First-principles data

| Formula | Symmetry | System | Theory | Remark | Result | observed |
|---|---|---|---|---|---|---|
| Au2Cu | I4/mmm | (001) surface, 5.7 Å film | TASK | - | electronic density of states near the Fermi level (within about 0.2 eV) 0.248 states/eV per atom | - |
| chalcopyrite copper aluminium ditelluride | - | Au$_\text{Al}$, 1 out of 10 | HSE06 | - | computed largest energy gap near the Fermi level 1.745 eV | undoped CuAlTe2 (chalcopyrite, I-42d): band gap = 2.06 eV (300 K) |
| InSnS$_{2}$Br | P2$_{1}$/m | ultrathin sheet, 1 monolayer | MS0 | - | computed VBM–CBM gap 2.08 eV | - |
| RbGeF$_{2}$Cl(010) slab | P2$_{1}$/m | d$_{slab}$ = 18.0 Å | HISS | - | E$_{vac}$ − E$_{VBM}$ 6.94 eV | - |
| TiZn6 | R-3m | neutral Ti-on-Zn antisite (next to 3 Ti and 8 Zn), 28-atom cell | HSE06 | - | electronic density of states near the Fermi level (within about 0.4 eV) 0.362 states/eV per atom | - |
| ordered Ta$_{0.8125}$Nb$_{0.1875}$ | Amm2 | v$_\text{Ta}^{0}$ (site 2 of 7), supercell of 32 atoms, under niobium-rich conditions | PET-MAD-S 1.6 (machine-learned potential) | - | formation enthalpy 2.78 eV | - |
| Ni$_{4}$Fe$_{3}$(010) slab | Immm | d$_{slab}$ = 8.8 Å | LDA | - | total magnetic moment per atom 1.55 μB per atom | - |
| AgGdSi | P$\bar{6}$2m | - | PBEsol | - | electronic density of states near the Fermi level (within about 0.4 eV) 0.306 states/eV per atom; spin polarisation near the Fermi level -21.07 %; maximum local spin moment 6.995 μB | - |
| PtSnS$_{3}$Te | P3m1 | v$_\text{Te}^{0}$, 24-atom cell, μ$_{i}$ = μ$_{i}$(pure element) | vdW-DF | doubtful: it relaxed to a cell whose proportions differ from the given one's by over 8% | formation enthalpy -0.57 eV | - |
| RuMnNbTi | P4mm | substitutional vanadium on the Mn site, 1 out of 8 | BEEF-vdW | - | electronic density of states near the Fermi level (within about 0.4 eV) 0.508 states/eV per atom | - |
| CaLi$_{2}$I$_{4}$(110) slab | C2/m | d$_{slab}$ = 13.0 Å | HSE06 | - | CBM depth below vacuum 2.22 eV | - |
| zinc telluride | - | S$_\text{Te}$, doped with 12.5% sulfur | HSE06 | - | computed largest energy gap near the Fermi level 1.622 eV; computed HOMO-LUMO gap 1.622 eV | undoped ZnTe (cubic, F-43m): band gap = 2.25 eV (300 K) |
| KAsF6 | C2/m | (001) surface, 12.6 Å film | HISS | - | E$_{vac}$ − E$_{VBM}$ 12.30 eV | - |
| Sn$_{2}$CaRb$_{2}$Se$_{4}$(010) slab | C2/m | d$_{slab}$ = 8.3 Å | mBEEF | - | computed minimum direct energy gap 1.473 eV | - |
| InZnLa$_{6}$(100) slab | I4/mmm | d$_{slab}$ = 13.2 Å | r²SCAN | - | electronic density of states near the Fermi level (within about 0.2 eV) 1.160 states/eV per atom | - |
| Ir$_{5}$Cr(110) slab | Amm2 | d$_{slab}$ = 6.9 Å | r²SCAN | doubtful | electronic density of states near the Fermi level (within about 0.2 eV) 1.080 states/eV per atom; spin polarisation near the Fermi level 4.76 %; maximum local spin moment 3.168 μB | - |